Calculated properties

Crystal & System & Functional & Remark & Result \\
\hline
4H-SiC(0001), with one OH on each top Si atom & etch step (*C)3Si(OH) + HF(g) + HF(g) → (*C)3SiF + HF(g) + H2O(g) (HF replacing OH, with a second HF as the proton's relay), surface unit cell of 0.98 nm² & r²SCAN+rVV10 & on the hexagonally stacked one of this polytype's two terraces & d(Si–F) of the new bond in the product 1.61 Å \\
intermediate in the gas-phase ligand-exchange reaction Al(CH3)2Cl + BH3 → AlH(CH3)2 + BH2Cl & 2S+1 = 1, both reactant-side and product-side bonds present & PW6B95-D3(BJ)//ωB97X-D3(BJ) & not checked against measurements & enthalpy relative to the separated reactants at 298 K -90.7 kJ mol⁻¹ \\